DFT results

gas-phase protolysis Ru(Me-amd)2(CO)2 + (CH3)2NNH2 → Ru(CH3N(CH3)NH)(Me-amd)(CO)2 + HMe-amd, HMe-amd: N,N'-dimethylacetamidine, Me-amd: N,N'-dimethylacetamidinate
functional: ωB97M-V//ωB97X-D3(BJ)
remark: this method missed its lab check on transition metals' reaction enthalpies
enthalpy of reaction at 298 K: 53.0 kJ mol⁻¹
molar Gibbs energy change on reaction at 100 °C and a pressure of 1 bar: 51.7 kJ mol⁻¹
molar Gibbs energy change on reaction at 200 °C and a pressure of 1 bar: 50.1 kJ mol⁻¹
molar Gibbs energy change on reaction at 300 °C and a pressure of 1 bar: 48.3 kJ mol⁻¹
molar Gibbs energy change on reaction at 400 °C and a pressure of 1 bar: 46.2 kJ mol⁻¹

gas-phase insertion Pt(MeCp)(CH3)3 + SiHCl → Pt(SiHClCH3)(MeCp)(CH3)2
functional: ωB97M-V//ωB97X-D3(BJ)
remark: this method missed its lab check on transition metals' reaction enthalpies
enthalpy of reaction at 298 K: -332.4 kJ mol⁻¹
molar Gibbs energy change on reaction at 100 °C and a pressure of 1 bar: -263.5 kJ mol⁻¹
molar Gibbs energy change on reaction at 200 °C and a pressure of 1 bar: -245.0 kJ mol⁻¹
molar Gibbs energy change on reaction at 300 °C and a pressure of 1 bar: -226.7 kJ mol⁻¹
molar Gibbs energy change on reaction at 400 °C and a pressure of 1 bar: -208.6 kJ mol⁻¹